DFT results

* (11-20) hexagonal Ag2 As1 Pb1 Sr2 surface (space group P-6m2), 9.4-Å-thick slab: revPBE+D3(BJ) (remark: doubtful: it includes the strain energy of another functional's geometry) surface energy 1.0 J/m²
* SnGe3Te4 (space group Cm), (010) surface, 4.2 Å film: GGA-PBEsol surface energy 0.3 J/m²
* (0001) rhombohedral O3 Sc2 surface (space group R-3c), 9.4-Å-thick slab: GGA-PBE (remark: doubtful: it includes the strain energy of another functional's geometry) surface energy 1.4 J/m²
* (11-20) delafossite CuYO2 surface (space group R-3m), 5.3-Å-thick slab: GGA-PBEsol surface energy 1.1 J/m²